Computed values

Within PBEsol, Ca2Ni6SiC (space group R-3m) is found to have a density of states within about 0.2 eV of the Fermi level of 0.470 states/eV per atom.
orthorhombic Sr2HfZrF12 (space group C222, #21) (on the lattice of Ba2HfZrF12) was studied in PBE0-1/3, where its calculated smallest direct gap equals 10.47 eV.
Within HSE06, orthorhombic RaAg2SiS4 (space group I222, #23) (+1.2% shear strain between [010] and [001]) is found to have a mean distance to the nearest neighbour of 2.374 Å, a shortest distance from Ag to its first shell of neighbours of 2.527 Å and a longest distance from Ag to its first shell of neighbours of 2.528 Å.
trigonal MoW2Se3Te3 (space group P3m1, #156) was studied in r2SCAN-L, where its density of states within about 0.2 eV of the Fermi level equals 0.372 states/eV per atom.
tetragonal Ba7Bi3S2 (space group I4/mmm, #139) was studied in SevenNet-l3i5 (machine-learned potential), where its lowest optical phonon at the zone centre (negative if imaginary) equals 20.19 cm⁻¹.
tetragonal In4BiSe3 (space group I4/mmm, #139) was studied in PBEsol (remark: without LO-TO splitting), where its highest zone-center phonon frequency equals 151 cm-1.
Within r²SCAN, monoclinic Na2Li2TiS2O2 (space group C2/m, #12) is found to have a volume of 14 Å³/atom.
tetragonal MnReIr8 (space group P4/m, #83) (spins 120° spiral) was studied in r²SCAN, where its largest spin moment on one atom equals 3.607 μB.